We ran TPSS on ordered Sr0.5Ca0.5B2C2 (I422) (remark: doubtful: it includes the strain energy of another functional's geometry) and found that its formation energy referenced to the I4/mcm phases of CaB2C2 and SrB2C2 is 11.59 meV atom⁻¹.